Crystal & Functional & Result \\
\hline
NaCl(110) grown on Sr$_{2}$B$_{2}$O$_{5}$(001) & r²SCAN+rVV10 with HSE06 band edges & valence offset (film less substrate) -1.32 eV; conduction offset (film less substrate) -0.804 eV \\
InAs(110)–HfSi$_{2}$ interface & r2SCAN meta-GGA & interface energy 0.335 J/m² \\
Ru$_{5}$Si$_{3}$(010) on Sb(01$\bar{1}$5) & r²SCAN+rVV10 & work of separation 1.83 J/m²; shortest distance across 2.50 Å; contact potential 0.643 eV \\
BaCu$_{2}$Se$_{2}$(001) on K$_{3}$OI(110) & r²SCAN+rVV10 & work of separation 0.950 J/m²; shortest distance across 1.78 Å; interface dipole 3.44 eV \\